{"compound": "LaGeI", "space_group": "P-3m1", "method": "r2SCAN+D3(BJ)-ATM+SOC", "volume [Å³/atom]": 33}
{"compound": "Fe5Si", "space_group": "Cmmm", "method": "r2SCAN meta-GGA", "remark": "doubtful: it relaxed to a cell whose proportions differ from the given one's by over 8%", "volume [Å³/atom]": 12}
{"compound": "AlGe2Sb", "space_group": "I-42d", "method": "PET-OMat-S (machine-learned potential)", "volume [Å³/atom]": 27}
{"compound": "Co3Ag2Cu2", "space_group": "R3m", "method": "MACE-MPA-0 (machine-learned potential)", "volume [Å³/atom]": 13}
{"compound": "Cs2AuCuSeS", "space_group": "P1", "method": "HSE06 hybrid DFT", "volume [Å³/atom]": 38}
{"compound": "ZrTi3Mn2", "space_group": "P4/mmm", "method": "r2SCAN meta-GGA", "volume [Å³/atom]": 15}
{"compound": "Pt8Al", "space_group": "I4/mmm", "method": "r2SCAN meta-GGA", "volume [Å³/atom]": 15}
{"compound": "CoCr2Te4", "space_group": "C2/m", "method": "MACE-MPA-0 (machine-learned potential)", "volume [Å³/atom]": 23}
{"compound": "Sr3Pd2Cd2", "space_group": "Immm", "method": "r2SCAN meta-GGA", "volume [Å³/atom]": 29}
{"compound": "MgCu2SiSSe3", "space_group": "Cm", "method": "PET-OMat-S+D3(BJ) (machine-learned potential)", "volume [Å³/atom]": 21}
{"compound": "Sn3Te", "space_group": "P4/mmm", "method": "DFT (PBEsol)", "volume [Å³/atom]": 29}
{"compound": "TaNb3Ga2", "space_group": "Amm2", "method": "DFT (PBEsol)", "volume [Å³/atom]": 17}